Computed values

Q: What does HSE06-D3(BJ)//r2SCAN+rVV10 give for (1-ethyl-1,4-cyclohexadiene)(ethylbenzene)ruthenium adsorbed on OH-terminated amorphous TiO2 (4.1 OH nm⁻²) (1.46 nm² surface unit cell) (remark: not checked against measurements; crowded by its periodic images; one patch of a glass that a learned potential made)?
A: The molecular adsorption energy (negative if bound) is -1.65 eV.